DFT results

* A-La$_2$O$_3$, nitrogen-on-oxygen substitution, net spin 1 μB at charge +6 and 0 μB at charge +5, in a metastable form at charge +5: r2SCAN (remark: it has rearranged away from the named sites; one charge is never the lowest (negative U); an unsure charge correction; one charge would lose its carrier to a band; one vibration describes it poorly; the host also self-traps holes; such barriers missed their lab check, and real ones can be far lower) classical thermal barrier for hole capture from the 1D configuration-coordinate model, starting charge state +5 1.10 eV
* unsupported ($\bar{1}$11) nanosheet comprising 6 cationic layers of m-Hf$_{0.5}$Zr$_{0.5}$O$_2$ (P21/c), Hf and Zr in alternate planes, with 2 H2O taken up on each face, doped with 1 Ti for Hf per 44 Å² cell, dopants in the second cation layer at the face with the higher vacuum level before doping: one-shot HSE06 on r2SCAN+rVV10 orbitals and geometries (remark: not checked against measurements) E$_{sol}$ vs. TiO$_2$ (rutile, consumed) and HfO$_2$ (monoclinic, released) 0.416 eV per Ti
* a shorted capacitor of polar (Pca21) ZrO2 (001) between Co-ended CoSi2(001) electrodes, 8 cation planes thick, fluorite-type CoSi2 strained to fit the film, abrupt single-domain model, polarization counted from cubic fluorite: PBEsol on r2SCAN+rVV10 geometries (remark: the same calculation in HSE06 missed its lab check) E$_C$ − E$_F$ at the interface that the polarisation points away from 1.11 eV, electron injection barrier at the electrode to which the polarization points 2.52 eV, depth of the valence-band maximum below the electrode Fermi level (P toward the interface) 1.34 eV
* EtCp loss from adsorbed Al(CH$_3$CH(CH$_2$)CH$_3$)(EtCp) to give Al(CH$_3$CH(CH$_2$)CH$_3$)* + EtCp* on Al/Ru-terminated RuAl(110): harmonic transition-state theory on rev-vdW-DF2 (remark: this method missed its lab check on barriers) log10 of the reverse rate constant in s⁻¹ at 300 °C, per site at unit coverages 8.2
* 4H-CSi, vanadium-on-silicon substitution complexed with a sulfur-on-carbon substitution, 4H polytype, charge 0, spin 3/2, on the quasi-cubic site of C and the quasi-cubic site of Si, about Cs symmetry, nucleus: Si with 4 C at 1.83 to 1.93 Å, 2.68 Å from the atom with the most spin: DD-PBE0 on HSE06 geometries atomic spin population (Voronoi partitioning) 0.036 electrons
* product complex of the gas-phase ligand exchange Co(acac)2 + SiH(CH3)3 → CoH(acac) + Si(CH3)3(OC(CH3)(CHC(CH3)(O))), quartet; acac: acetylacetonate: ωB97M-V//ωB97X-D3(BJ) (remark: not checked against measurements) relative enthalpy at 298 K (vs. separated reactants) 46.9 kJ mol⁻¹
* Si$_2$H$_6$* dissociation to SiH$_3$SiH$_2$* and H* on the Ni/Si-terminated NiSi(111) surface at a preadsorbed PF$_3$ coverage of 2.6 nm⁻², 1.16 nm² cell: harmonic transition-state theory on r2SCAN+rVV10//rev-vdW-DF2 (remark: the same calculation in rev-vdW-DF2 missed its lab check on clean surfaces' barriers; the layer rearranges into a higher form than its reference, and a lower one may exist) base-10 logarithm of the forward reaction rate constant in s⁻¹ at 200 °C 10.5, base-10 logarithm of the forward reaction rate constant in s⁻¹ at 300 °C 10.8, base-10 logarithm of the forward reaction rate constant in s⁻¹ at 400 °C 10.9, log10 of the reverse rate constant in s⁻¹ at 300 °C, per site at unit coverages -1.3
* additional bismuth atom in the amorphous Pd$_{80}$Si$_{20}$ matrix, relaxed from the largest voids, mean over sites: RPBE on r2SCAN geometries (remark: not checked against measurements; a learned potential made the glass) solution energy with respect to elemental bulk Bi 0.12 eV, solution energy at the transition state of the lowest-barrier hop (bulk Bi reference) 0.93 eV
* OSr (space group Fm$\bar{3}$m), mode I cleavage on (111), cut between atomic planes 1.49 Å apart, with Sr outermost on one side and O on the other: r2SCAN decohesion energy without relaxation at a separation of 0.15 Å beyond the equilibrium interplanar spacing 0.097 J m⁻², decohesion energy without relaxation at a separation of 0.3 Å beyond the equilibrium interplanar spacing 0.366 J m⁻², decohesion energy without relaxation at a separation of 0.45 Å beyond the equilibrium interplanar spacing 0.773 J m⁻², decohesion energy without relaxation at a separation of 0.6 Å beyond the equilibrium interplanar spacing 1.282 J m⁻², decohesion energy without relaxation at a separation of 0.8 Å beyond the equilibrium interplanar spacing 2.063 J m⁻², decohesion energy without relaxation at a separation of 0.98 Å beyond the equilibrium interplanar spacing 2.815 J m⁻²
* monoclinic HfO$_2$, space group P21/c, doped with europium (18.8% of cation sites) and containing 4.69% compensating oxygen vacancies, stress-free, one quasi-random Hf26Eu6O61 cell: HSE06 direction-averaged clamped-strain static permittivity 17.0, smallest principal component of the clamped static dielectric tensor 15.1, intermediate principal static κ at fixed strain 17.4, largest principal static dielectric constant at fixed strain 18.3
* 6-layer stack of WS$_2$ in AbA BcB CaC AbA CaC AbA stacking, sites lettered from the bottom, anions in capitals: r2SCAN+rVV10 perpendicular separation of neighbouring atomic planes across the gap between layers 1 and 2 from the bottom 3.131 Å, perpendicular separation of neighbouring atomic planes across the gap between layers 2 and 3 from the bottom 3.119 Å, perpendicular separation of neighbouring atomic planes across the gap between layers 3 and 4 from the bottom 3.118 Å, perpendicular separation of neighbouring atomic planes across the gap between layers 4 and 5 from the bottom 3.120 Å, perpendicular separation of neighbouring atomic planes across the gap between layers 5 and 6 from the bottom 3.131 Å
* Al at Hf's lattice site in an m-HfO$_2$(010) stack between TiN(001) electrodes, excess O 7.5 nm⁻², 5.8 Å from the electrode's outer plane at interface 1, in the monoclinic HfO2, at a site bonded to 7 O, 9.4×10¹³ per cm²: r2SCAN (remark: one site in one model) equilibrium defect charge state at the electrode's Fermi level -1 e, number of electrons transferred from the defect to the electrode (Bader) -0.34, net Bader charge of the Al atom 2.60 e, shortest interatomic distance from the Al atom to a bonded neighbor, O 1.830 Å
* m-HfO$_2$, hydrogen interstitial defect complexed with a titanium-on-hafnium substitution, net spin 0 μB at charge +1 and 1 μB at charge 0, in a metastable form at charge +1: DD-r2SCAN + one-dimensional multiphonon theory with HSE06 coupling (remark: other routes probably dominate; such values missed their lab check badly, and real capture can be far faster) σ$_n$(T = 300 K) for direct multiphonon capture of an electron at a defect of charge +1 3.8e-20 cm²
* Ir(111) with one fcc-bound O atom per four top-layer Ir atoms (2×2 periodicity), N atom (in C10H28N5Ta; bonded to H, 2 C and Ta) of reacted Ta(NMe2)5 (split into C10H28N5Ta (on Ir and O) and 2 × H (on Ir)), coverage 0.98 per nm²: r2SCAN ΔSCF on r2SCAN+rVV10 geometries (remark: not checked against measurements; other products may be lower) core-level N 1s binding-energy shift (relative to N bonded to 2 C and Ta in gaseous Ta(NMe2)5, a mean over 5 such atoms, after adding the adsorbate-free surface's work function) 2.21 eV, initial-state part of the N 1s shift (relative to N bonded to 2 C and Ta in gaseous Ta(NMe2)5, a mean over 5 such atoms, after adding the adsorbate-free surface's work function) 3.15 eV, final-state (screening) part of the N 1s shift (relative to N bonded to 2 C and Ta in gaseous Ta(NMe2)5, a mean over 5 such atoms, after adding the adsorbate-free surface's work function) -0.94 eV
* bare TiN(100), N atom (bonded to H and 2 C, and to Ti of the surface) of intact adsorbed HNEtMe, coverage 0.86 per nm²: r2SCAN ΔSCF on r2SCAN+rVV10 geometries (remark: its lab check passed, but had no case like this; the hole is probably overscreened in this small cell) N 1s core-level binding energy (CLBE, Fermi-level reference, aligned to one measured peak) 401.01 eV, N 1s binding energy shift relative to the substrate peak 3.79 eV, N 1s XPS shift due to final-state effects, measured from the substrate's own peak 1.86 eV
* α-GaN, scandium-on-gallium substitution complexed with a boron-on-gallium substitution, in its lowest form at each charge: DD-r2SCAN (remark: not checked against measurements) relaxation volume ΔV$_{rel}$ of the 0 charge state -7.3 Å3, dE_f/dε for biaxial strain in the (001) plane, tension positive, q = 0 120 meV/%, strain derivative of the defect formation energy for uniaxial stress along [100] (tensile strain positive), charge state 0, minimum over defect orientations 35 meV/%, rate of change of the formation energy with uniaxial-stress tensile strain along [100], q = 0, highest value over orientations 51 meV/%
* Co (space group P6$_3$/mmc), in uniaxial strain normal to (0001), lateral lattice held: PBEsol (remark: past the first instability in PBEsol) lowest vibrational frequency of a small supercell strained 12% in tension (rigid translations removed, imaginary shown as negative) -1.53 THz, lowest vibrational frequency of a small supercell strained 18% in tension (rigid translations removed, imaginary shown as negative) -3.19 THz
* NbSi$_2$ (space group P6$_2$22), freestanding 2.2 nm (0001) film, 10 atomic layers: PBEsol + non-self-consistent spin-orbit coupling on rescaled r2SCAN geometries N(E$_F$) 0.551 states/(eV atom)
* amorphous In-Zn-O with In:Zn = 2:1, O atom (bonded to 1 In and 2 Zn; 1.96 Å from the defect) at interstitial H (charge -1; as a hydroxyl; nearest metals Zn at 2.5 Å, In at 2.5 Å, Zn at 2.5 Å, In at 2.9 Å and Zn at 3.1 Å): HSE06 on r2SCAN geometries (remark: such values missed their lab check; a learned potential made the glass; it may ionize in a larger cell; metals trap two of the electrons, and in HSE06 such forms are almost never as stable as charge +1) electric quadrupole coupling constant C_Q of the O-17 nucleus 4.46 MHz
* a-ZnSnO$_3$, reaction Zn-O + H2O → Zn-OH + H-O of one molecule with one Zn-O bond, at one 2.01 Å bond picked for a low transition state, with the attacked Zn bonded to 4 O, and the leaving O to 2 Sn and 1 Zn at angles of 98° and 132° to the bond: r2SCAN+rVV10 (remark: not checked against measurements; a learned potential made the glass; other bonds change too; the search is unsure in glasses with a metal; includes a lasting rearrangement of the glass) energy of the pre-reaction complex relative to the gas-phase molecule and the bare glass -0.53 eV
* Si (space group P6$_3$/mmc), hexagonal-diamond structure, in tension along [0001], other stresses relaxed: PBEsol (remark: the same calculation in r2SCAN missed its lab check) ideal tensile strength (first maximum of the true stress) 20.4 GPa
* calcium-doped GaAs (F-43m) with a dopant concentration of 3.4×10²⁰ atoms/cm³ (1.56% of the gallium replaced), periodic array of neutral dopants, at the undoped r2SCAN lattice, no spin-orbit coupling: r2SCAN (remark: not checked against measurements) zone-folding-corrected Fermi velocity ratio v$_F$(doped)/v$_F$(undoped band) 0.73, spectral weight of the band crossing E$_F$ after unfolding 72 %, Ca-projected weight of the band at E$_F$ 3.3 %, contribution of the replaced host atom to the band at the Fermi surface before doping 0.4 %
* Zn2SnO4 (P4122) with Mo on 6.25% of the Zn sites (1.5×10²¹ cm⁻³), periodic array of neutral dopants, site beside 6 O, at the undoped r2SCAN lattice, no spin-orbit coupling: HSE06 on r2SCAN geometries (remark: not checked against measurements) E$_F$ − E$_C$ (rigid-band approximation, undoped host at the same electron concentration) 1.385 eV, g(E$_F$) of the undoped host in the rigid-band model at equal electron concentration 2.2e+21 per eV per cm³
* HfSSe (Se-Hf-S from the bottom) on ZrS$_2$ bilayer sliding from AbC AbC to AbC BcA stacking, sites lettered from the bottom, anions in capitals, strained to a common lattice: r2SCAN+rVV10 (remark: not checked against measurements) in-plane lattice constant 3.682 Å, ZrS$_2$ layer biaxial strain 0.14 %, biaxial strain in the HfSSe layer (Se-Hf-S from the bottom) -0.14 %, magnitude of ΔV across a lone HfSSe layer on this lattice 0.052 V, change in the electrostatic potential jump, upper minus lower vacuum 16.8 mV, switchable 2D sheet polarization (half the size of the change in dipole per area normal to the plane) 0.074 pC/m